First-principles data

| compound | space group | theory | calculated Eg (direct) [eV] |
|---|---|---|---|
| MgCrSiO5 | C2/c, #15 | HSE06 hybrid DFT | 1.75 |